| Formula | Case | Method | Remark | Result |
|---|---|---|---|---|
| anatase TiO2 co-doped with 1 Ca on Ti and 2 F on O sites per 8 formula units | lowest arrangement found, stress-free, space group P-42m | DD-PBE0 on r2SCAN+rVV10 geometries | not checked against measurements | computed energy gap 3.81 eV |
| pristine RuAl (110) facet | Cl atom (bonded to Al and 2 Ru of the surface) of reacted SiHCl3 (split into Cl2Si (on Ru), H (on Ru) and Cl (on Al and Ru)), coverage 1.00 per nm² | r2SCAN+rVV10 | other products may be lower | interatomic distance of the Cl-Al bond (adsorbate to substrate) 2.43 Å; min. Cl-Ru bond length (to surface) 2.44 Å; longest Cl–Ru(surf) bond length 2.47 Å; height relative to the topmost heavy atom of the surface before adsorption 1.9 Å |
| NH2/NH-terminated β-Si3N4(0001) (6.0 and 6.0 nm⁻², respectively) | etch step (*N)2(*NH)Si(NH2) + HI(g) → (*N)2(*NH)SiI + NH3(g) (HI replacing NH2), 1.50 nm² cell | HSE06-D3(BJ)//r2SCAN+rVV10 | r2SCAN+rVV10 missed its lab check on barriers; a higher saddle may lie on the way; the saddle covers only a later part of the step; the saddle covers only part of the step; the saddle may be that of another motion | activation energy of the reverse reaction, measured from the adsorbed products 1.42 eV |
| gas-phase dissociative ionization e⁻ + Si(allyl)Me3 → Si(allyl)Me2⁺ + CH3 + 2 e⁻ | - | ωB97M-V//ωB97X-D3(BJ) | not checked against measurements | 0 K thermochemical threshold energy 9.70 eV |
| gas-phase dissociative ionization e⁻ + Ru(cod)(CO)3 → Ru(cod)(CO)2 + CO⁺ + 2 e⁻ | cod: 1,5-cyclooctadiene | r2SCAN-D4//ωB97X-D3(BJ) | not checked against measurements | 0 K thermochemical threshold energy 15.37 eV |
| amorphous In-Ga-Zn oxide (In:Ga:Zn = 2:2:1) | Ga atom (bonded to 5 O; 3.71 Å from the defect) at interstitial H (charge +1; as a hydroxyl; nearest metals Ga at 2.3 Å, Ga at 2.5 Å, Ga at 2.6 Å, In at 2.7 Å and In at 3.5 Å) | r2SCAN | such values missed their lab check; a learned potential made the glass; includes a lasting rearrangement of the glass; the sign means little, as η is near 1 | ⁷¹Ga C_Q -8.3 MHz; asymmetry parameter η of the electric field gradient tensor 0.98 |
| α-cristobalite SiO2(101) with 4.9 single silanols per nm² | reaction O-SiMe3* + [AlMe2(OiPr)]2 → O-Al2Me3(OiPr)2* + SiMe4 (inhibitor's displacement; following O-H* + SiMe3(NMe2) → O-SiMe3* + HNMe2; the grafted Si is bonded to one O of the surface), 1.63 nm² cell | ωB97M-V//r2SCAN+rVV10 | not checked against measurements | ΔE‡ (from the adsorbed state) 2.98 eV; TS energy vs. separated reactants 1.98 eV; reverse reaction barrier relative to the adsorbed product state 3.29 eV; maximum uphill energy along the full pathway through desorption, from any state to any later one 2.98 eV |
| surface reaction MoF6(ads) + Al(ads) → MoF5(ads) + AlF(ads) on Mo(110) | - | RPBE//rev-vdW-DF2 | an adsorbed state has a lower form, perhaps behind a barrier; the barrier may be too low, as DFT didn't follow the whole path | transition-state energy relative to the separately adsorbed reactants 0.09 eV |
| isolated V⁰–Te⁰ atom pair | lowest electronic state found, spin-unrestricted | scalar-relativistic r2SCAN | - | net number of unpaired electrons at 0.35 Å 1; net number of unpaired electrons at 0.4 Å 1; net number of unpaired electrons at 0.45 Å 1; net number of unpaired electrons at 0.5 Å 1; net number of unpaired electrons at 0.6 Å 1; net number of unpaired electrons at 0.7 Å 1 |
| argutite (GeO2) | vacant O site (Va(O)), charge +1, spin 1/2, about C2v symmetry, nucleus: Ge with 6 O at 1.87 to 1.95 Å, 3.41 Å from the atom with the most spin | PBEsol on HSE06 geometries | this charge is never the stable one | nuclear quadrupole coupling constant CQ of ⁷³Ge 16.8 MHz; spin density integrated over the atom's Voronoi cell 0.020 electrons |
| amorphous Al2O3 with 7.2 OH per nm² | bis(tert-butylimido)bis(dimethylamido)molybdenum adsorbed on a full inhibitor layer of aniline (bound by aniline + OH* → C6H6N* + H2O; 4.5 per nm²), 1.11 nm² cell | transition-state theory on r2SCAN+rVV10 | not checked against measurements; crowded by its periodic images; one patch of a glass that a learned potential made; the slab has a lower form; with estimated vibrations | log10 of the molecular desorption rate constant in s⁻¹ at 150 °C 11.4 |
| interstitial sulfur impurity in an asymmetric Σ75 coincidence boundary of fcc copper, (3 -4 0)/(2 -11 10), 52.2° | site ranked 3 of 62 from the most stable by a learned potential, 1.04 solute atoms per nm² | r2SCAN | - | shortest sulfur-copper distance 2.20 Å; Bader partial charge on the S solute -0.82 e; Voronoi cell volume of the S solute 11.3 Å³ |
| Hf0.5Zr0.5O2 in the polar orthorhombic Pca2_1 structure with Y replacing 6.25% and Sc replacing 6.25% of the cations, charge-balanced by vacancies on 3.12% of the O sites | stress-free, one quasi-random Hf14Zr14Y2Sc2O62 cell, single domain, axis 1 the long one and 3 along the polarization as counted from fluorite | r2SCAN+rVV10 | not checked against measurements; the polar phase is strongly distorted | piezoelectric stress constant e31 3.48 C/m²; piezoelectric stress constant e32 -0.62 C/m²; piezoelectric stress constant e15 0.29 C/m²; piezoelectric stress constant e24 1.34 C/m² |
| gaseous O2CH | name: the neutral radical of the formato ligand | ωB97M-V//ωB97X-D3(BJ) | not checked against measurements; spin-contaminated | vertical ionization energy 11.91 eV |
| CHC adsorbed on Ni-terminated δ-Ni2Si(100) (axes b < a < c) | 1.05 nm² cell | rev-vdW-DF2 | the surface itself rearranges; at best metastable in rev-vdW-DF2 | work function at a coverage of 11.5 per nm² 3.44 eV; mean Bader charge per adsorbate at 11.5 per nm² -1.09 e |
| transition state for H2O + cyclo[OSiH2OSiH2OSiH2OSiH2] → HOSiH2OSiH2OSiH2OSiH2OH in the gas phase | singlet path; second reactant: a molecular model of a siloxane ring of four Si; surface modeled: silica | ωB97X-D3(BJ) | - | distance between the Si and O atoms of the bond being made 1.86 Å; Mayer bond order between the bond-forming Si and O atoms 0.80 |